Hg3MgCa2O6 [P63/mcm] by r²SCAN -> modulus of rigidity 20 GPa, Young modulus 56 GPa